* interstitial N near the interface of SiO2 on Si3N4, 5.9 Å into the amorphous Si3N4 from interface 1, bonded to 3 Si at charge +1, bonded to 3 Si at charge -1: r2SCAN meta-GGA (remark: one site in one model; shallow levels aren't counted; the defect moves or rebonds away from this site) stable charge with the Fermi level at the VBM of amorphous Si3N4 1 e, stable charge with the Fermi level at the CBM of amorphous Si3N4 -1 e